DFT results

With GAM, we obtain for tetragonal HoSe (space group I4/mmm, #139) a near-Fermi-level density of states (DOS, window half-width ≈ 0.4 eV) of 4.321 states/eV per atom and a maximum local spin moment of 3.112 Bohr magnetons.
Calculations on rhombohedral Cd3Zn4S3Se4 (space group R3m, #160) with PBEsol (remark: doubtful) yield a near-Fermi-level density of states (DOS, window half-width ≈ 0.4 eV) of 0.265 states/eV per atom.